Simulation summary

| formula | symmetry | theory | remark | result |
|---|---|---|---|---|
| Y5Al | Cmmm | r²SCAN | - | N(EF) 1.06 per eV per atom |
| LaIrZnAl | R3m | r²SCAN | - | free-carrier plasma frequency 4.18 eV; vF,rms 5.43 ×10⁵ m/s; ρ0 × λ 17.0 ×10⁻¹⁶ Ω m²; lowest free-carrier plasma energy 2.85 eV; Drude plasma energy (maximum over directions) 4.70 eV; electrical resistivity times electron mean free path (ρ·λ) for transport along the best axis 13.5 ×10⁻¹⁶ Ω m² |
| Mo5Rh6Pd | Immm | r²SCAN | - | real part of the dielectric constant at a wavelength of 633 nm -12; absorptive part ε2 of the complex permittivity for 633 nm light 45 |
| Ti2AgZn | P4/mmm | r²SCAN | metallic, and in good metals electrons carry most of the heat | Pugh's ratio B/G 1.93; longitudinal wave speed cL 5.34 km s⁻¹; transverse speed of sound 2.95 km s⁻¹; average sound velocity 3.29 km s⁻¹; characteristic Debye temperature Θ 387 K; minimum lattice contribution to the thermal conductivity 0.98 W/m-K |
| La2IrPt3Ga4 | P-4m2 | r²SCAN | - | C11 172 GPa; C12 116 GPa; C13 115 GPa; C33 171 GPa; C44 47.5 GPa; C66 32.8 GPa |
| ThOs2Ge2 | I4/mmm | r²SCAN | - | shortest Os–Ge distance 2.46 Å; shortest Th–Os distance 3.28 Å |
| CsTiON | Pca2_1 | r2SCAN + SOC | - | r2SCAN band gap with spin-orbit coupling 2.76 eV |
| Ba7IrAu3 | Cm | r²SCAN | - | formation energy from the elements -0.48 eV atom⁻¹ |